First-principles data

According to PBEsol on HSE06 geometries, titanium incorporated on the hafnium sublattice next to an oxygen monovacancy (Ti_Hf–V_O) in baddeleyite-type HfO2 (charge -2, spin 1, on the O site with 4 Hf at a mean 2.20 Å, about C1 symmetry, nucleus: Ti with 6 O at 2.13 to 2.29 Å, part of the defect and with the most spin) (remark: not checked against measurements; the sign means little, as η is near 1) has a quadrupole coupling eQVzz/h of ⁴⁷Ti of 15.5 MHz.